compound, space group, method, mean Bader basin volume (Pd) [Å³], mean Bader basin volume (Pt) [Å³], mean Bader basin volume (Cu) [Å³], mean Bader basin volume (Al) [Å³]
AlCuPdPt, Pmmm, r²SCAN, 17.2, 20.9, 10.9, 5.7